Within PBEsol, the Va_Si^× defect (9-fold site) in monoclinic Ru2Si4Zr3 [C2/m] (27-atom cell, chemical potentials of the pure elements) is found to have a formation energy of 3.4 eV.